DFT results

A pair made of Y on the Hf site and Cu in an interstitial position (Y_Hf–Cuᵢ) in baddeleyite-type hafnium oxide (net charge 0 e) was studied in r2SCAN meta-GGA (remark: such values missed their lab check), where its initial-state O 1s binding-energy shift from the perfect crystal (one atom 3.2 Å from the defect's centre) equals 0.62 eV, its initial-state O 1s binding-energy shift from the perfect crystal (one atom 3.3 Å from the defect's centre, the lower in value of 2 sorts there) equals -0.18 eV, its initial-state O 1s binding-energy shift from the perfect crystal (one atom 3.3 Å from the defect's centre, the higher in value of 2 sorts there) equals 0.10 eV, its initial-state O 1s binding-energy shift from the perfect crystal (one atom 3.7 Å from the defect's centre, the lower in value of 2 sorts there) equals -0.23 eV and its initial-state O 1s binding-energy shift from the perfect crystal (one atom 3.7 Å from the defect's centre, the higher in value of 2 sorts there) equals 0.05 eV.